Calculated properties

* SiClOCH₃ adspecies on the Si termination of NbSi₂(10-12): rev-vdW-DF2 intramolecular Si–Cl bond length of the adsorbed species 2.08 Å
* TaF₅ adsorbed on α-cristobalite SiO₂(101) with 2.4 × 10¹⁴ OSiMe3 and 2.4 × 10¹⁴ OH per cm², 0.61 intact molecules per nm²: r²SCAN+rVV10 (remark: distant slab atoms move, so it may depend on the cell's size; one of several forms of this termination) sum of the net atomic Bader charges over the adsorbate -0.12 e, ΔE_vac on adsorption 0.37 eV
* antiparallel bilayer of boron phosphide on MoS2 in AbA Ba stacking, stacking listed bottom to top, anions in uppercase, layers strained to a common in-plane lattice constant: r²SCAN+rVV10 (remark: not checked against measurements) spacing of the atomic planes bounding the van der Waals gap 3.535 Å, electrostatic potential of the top vacuum region relative to the bottom one 122.8 mV, interlayer shear mode (SM) frequency for rigid layers 11.2 cm-1, rigid-layer breathing mode frequency 52.9 cm-1, electron transfer from the bottom layer to the top layer -5.43 ×10¹² cm⁻²
* SiHI₂* → SiI₂* + H* on Ni/Si-terminated NiSi(111): r²SCAN+rVV10//rev-vdW-DF2 (remark: the same calculation in rev-vdW-DF2 missed its lab check; the surface itself rearranges; no saddle, as the path falls straight to the products) ΔE_max of the proposed path vs. adsorbed reactant 0.05 eV
* Mo(110), with half a layer of O in threefold hollows (2×1), reaction aniline → C6H6N* + H* (by C-H scission, on the surface's metal atoms), 1.12 nm² cell, gas at 10 Pa: transition-state theory on r²SCAN+rVV10 (remark: this method missed its lab check on sticking probabilities; with estimated vibrations) log10 of the prefactor of the reaction from the adsorbed state in s⁻¹ at 250 °C 12.6, log10(k/s⁻¹) from the adsorbed state at 250 °C 2.1
* bare W(110) slab, (cyclopentadienyl)tris(dimethylamido)hafnium adsorbed on a full inhibitor layer of trimethoxy(propyl)silane (bound by Si(nPr)(OMe)3 → SiC5H13O2* + CH2O* + ½ H2; 2.0 per nm²), less one molecule per cell,, surface cell area 1.48 nm², p = 10 Pa: transition-state theory on r²SCAN+rVV10 (remark: not checked against measurements; the reference layer relaxed to a lower form; with estimated vibrations) log10 of the equilibrium site occupancy (fraction of sites) by the intact molecule at 250 °C, neglecting reactions -1.4
* thermal atomic layer deposition of TaSi₂ from TaBr₅ followed by Si₃H₈ on the Si-terminated TaSi₂(10-12) surface, doses: 10 Pa for 2 s then 100 Pa for 10 s, with 5 s purges: a mean-field microkinetic model on RPBE//rev-vdW-DF2 (worse than guessing on published processes) (remark: this model missed its lab check; some by-products' volatility is assumed; saturation is unsure, as dense layers rebuild the surface; no growth of TaSi2; that may be false, as this functional puts deposition too far uphill) net Si loading per cycle at T = 100 °C 0.00 atoms/nm², net Ta loading per cycle at T = 100 °C 0.00 atoms/nm², net Si loading per cycle at T = 200 °C 0.00 atoms/nm², net Ta loading per cycle at T = 200 °C 0.00 atoms/nm², net Si loading per cycle at T = 300 °C 0.081 atoms/nm², net Ta loading per cycle at T = 300 °C 0.041 atoms/nm²
* Al1 Ni1 (space group Pm-3m), freestanding 0.72-nm-thick (100)-oriented thin film, 5-atomic-layer slab, Al termination on both surfaces, ordered H overlayer adsorbed on the upper one at a coverage of 6.1 atoms/nm², 300 K, current ∥ [010]: PBEsol on rescaled r²SCAN geometries (remark: not checked against measurements) ballistic conductance per unit width at E − EF = -0.2 eV 7.40 G₀/nm, ballistic conductance per unit width at E − EF = -0.1 eV 7.11 G₀/nm, ballistic conductance per unit width at E − EF = +0.1 eV 8.11 G₀/nm, ballistic conductance per unit width at E − EF = +0.2 eV 7.98 G₀/nm
* clean β-Si₃N₄(0001) slab, O atom (in C5H7O2; bonded to C, and to Si of the surface; accepting an H bond from N; one of 2 alike) of reacted acetylacetone (enol) (split into C5H7O2 (on N and Si) and H (on N)), coverage 0.67 × 10¹⁴ cm⁻²: PBEsol ΔSCF on r²SCAN+rVV10 geometries (remark: its lab check passed, but had no case like this; the surface is metastable, as it has a lower form; other products may be lower) EB(O 1s) (adsorbate-free surface E_vac = 0, calibrated to one experimental line) 537.32 eV
* two-atom system of uncharged Ge and Ta in free space, lowest state found, impact parameter b = 0, vs. Ecm: scalar-relativistic r²SCAN (remark: not checked against measurements; lacks spin-orbit coupling, which matters here) apsis of the collision at 1 eV 1.835 Å, apsis of the collision at 3 eV 1.756 Å, apsis of the collision at 10 eV 1.598 Å, apsis of the collision at 30 eV 1.385 Å, apsis of the collision at 100 eV 1.121 Å
* clean Si-Co-Si trilayer-terminated CoSi₂(111), Ge atom (in GeH2; bonded to 2 H, and to Co and Si of the surface) of reacted GeH4 (split into GeH2 (on Co and Si) and 2 × H (on Si)), coverage 0.91 × 10¹⁴ cm⁻²: PBEsol ΔSCF on r²SCAN+rVV10 geometries (remark: its lab check passed, but had no case like this; a 3p hole stands in for the 3d one; other products may be lower) Ge 3d5/2 core-electron binding energy (CEBE) from EF on a scale anchored to one measured line 29.64 eV
* tetragonal (P42/nmc) Hf0.5Zr0.5O2 with Si on 6.25% of the cation sites, clamped to the polar phase's (001) plane at +2% biaxial strain, in its own lowest orientation, one quasi-random Hf15Zr15Si2O64 cell: r²SCAN+rVV10 (remark: this method missed its lab check; the tetragonal cell is distorted, and is tetragonal only on average) energy with respect to the monoclinic-phase film 32.5 meV per formula unit
* Ga1 In1 O4 Zn1 (space group P2/m), Ga-site vacancy, Ga and Zn ordered in rows, charge -2, spin 1/2, about Cs symmetry, nucleus: Zn with 4 O at 1.95 to 2.01 Å, 1.97 Å from the atom with the most spin, mean of 2 alike: r²SCAN on HSE06 geometries (remark: this charge is never the stable one; a lower, rearranged state exists; the state is in doubt) net spin within the atom's Voronoi cell 0.014 electrons
* clean, distorted cubic TaN(100) surface, Mo atom (bonded to 6 F, and to N of the surface) of intact adsorbed MoF6, coverage 0.65 × 10¹⁴ cm⁻²: r²SCAN+rVV10 (remark: the thin slab distorts; the surface is metastable, as it has a lower form; at best metastable, as a reacted form is lower) minimum Mo–F bond length 1.91 Å, longest Mo–F bond length 2.14 Å, bond length between adsorbate Mo and surface N 2.19 Å, perpendicular height above the outermost heavy atom of the adsorbate-free substrate 1.5 Å
* α-Al₂O₃ (space group R-3c), Sb substituting for Al, charge state +2, free-carrier scattering neglected, defect concentration 1 × 10²⁰ cm⁻³, T = 300 K, RTA: r²SCAN + T-matrix and Boltzmann transport (remark: this method missed its lab check on dopants that give free carriers; the defect's scattering is probably a little low) phonon frequency at 50% cumulative lattice thermal conductivity 3.9 THz, phonon mean-free-path threshold below which 50% of heat conduction occurs 45 nm
* loss of N(CH₃)₂ from surface-bound AlH₂(N(CH₃)₂), giving AlH₂* + N(CH₃)₂*, on Al/Sc-terminated Al₃Sc(111): rev-vdW-DF2 Al-N bond length in the transition state (breaking bond) 2.59 Å, ν_imag of the transition state (magnitude, slab frozen) 152 cm-1, net adsorbate charge at the transition state from Bader analysis -1.05 e, ΔZPE‡ (forward) -0.07 eV